1. a-SiO<sub>2</sub> with a surface OH coverage of 4.1 per nm², reaction O-H* + MoCl5 → O-MoCl4* + HCl at a full inhibitor layer of (3-aminopropyl)triethoxysilane (bound by APTES + H* → SiC7H18NO2* + C2H6O; 1.4 per nm²), less one molecule per cell,, lateral cell area: 1.45 nm²: r2SCAN+rVV10 (remark: an unconfirmed saddle; one patch of a glass that a learned potential made; the slab has a lower form) Bader charge on the reacting O atom in the transition state -1.35 e, Bader charge on the reacting H atom in the transition state 0.51 e, Bader charge on the reacting Mo atom in the transition state 2.19 e, Bader charge on the reacting Cl atom in the transition state -0.51 e